Computed values

H-terminated Si(100)-(2×1) with one H per dimer atom, reaction Si-H* + SiH3(NSi2H6) → Si-SiH3* + disilazane (ligand exchange on a hydrogen-ended surface), cell area 1.18 nm² by transition-state theory on r2SCAN+rVV10 (remark: not checked against measurements) → log10(k/s⁻¹) from the adsorbed state at 300 °C -3.1, log10(k/s⁻¹) from the adsorbed state at 400 °C -0.9
wurtzite ZnO (P63mc), F migration by the interstitial mechanism, path: the lowest for long-range travel within one plane, charge -1 by PBEsol (remark: not checked against measurements) → diffusion energy barrier 0.63 eV
one Al atom on free-standing pristine monolayer h-BN, at 2% biaxial tension, adsorbed state, relaxed by r2SCAN+rVV10 (remark: this method missed its lab check) → distance from the sheet's mid-plane 2.49 Å
Ge$_{4}$Se$_{3}$S (P$\bar{1}$, #2), C$_\text{i}$ defect, alloy with an ordered atomic arrangement by DD-RSH-CAM (remark: a lower state may be missing; a charge may not be stable; a further charge may be stable; this method missed its lab check) → highest stable charge state 2 e